{"compound": "CuInSnSe4", "space_group": "I-4", "system": "(001)-oriented surface, terminated by 2 Se over CuIn, from the bulk band edges", "method": "r²SCAN+rVV10", "CBM depth below vacuum [eV]": 4.92}